Simulation summary

formula, symmetry, system, theory, result
hexagonal CoLa, P6₃/mmc, "ε_biax = +1% in the (0001) plane, all other strains zero", DFT (LDA), electronic density of states near the Fermi level (within about 0.2 eV) 0.741 states/eV per atom; average Fermi velocity 3.469 10⁵ m/s; DOS spin polarization near EF -0.65 %; highest spin magnetic moment among all atomic sites 0.622 μB; strain energy -12.29 meV atom⁻¹; average in-plane stress (tensile positive) 1.726 GPa
triclinic C₂₄H₁₂Cl₄N₄O₂S₈, P1̄, external pressure of 6 GPa, r2SCAN+D3(BJ), maximum distance from S to its first-shell neighbors 1.735 angstrom; relative volume change -17.76 %
inverse Heusler CoMn₂Ge, -, "(001) biaxial strain, ε = -0.75%", DFT (LDA), computed band gap Eg 0.00 eV
Mg2ZrTiO6, R3, -1.2% biaxial strain in the (11-20) plane, DFT-HSE06, computed band gap Eg 5.19 eV
Ir2Ni2Ge3Si, Pm, +1.5% biaxial strain in the (010) plane, DFT-r2SCAN, electronic density of states near the Fermi level (within about 0.2 eV) 0.287 states/eV per atom; strain energy 5.334 meV atom⁻¹; average in-plane stress (tensile positive) 3.683 GPa
monoclinic AlPd₂Ni₃, C2/m, -, DFT-PBEsol, atomic volume 12.3 Å3/atom
KZr3O6, Cm, -, N12, electronic density of states near the Fermi level (within about 0.2 eV) 0.490 states/eV per atom
trigonal BiInCuCo₃, P3m1, -, PET-OMat-S (machine-learned potential), formation energy 0.33 eV/atom